First-principles data

## Zn3Mo2O9 [P21/m], Zn_i, Δμ at the growth limit of lowest defect ΔH_f
r2SCAN with HSE06 band edges results
remark: further charges may be stable
formation energy at the VBM for charge state +2: -3.20 eV
formation energy at the VBM for charge state +1: 0.01 eV
formation energy at the VBM for charge state 0: 3.29 eV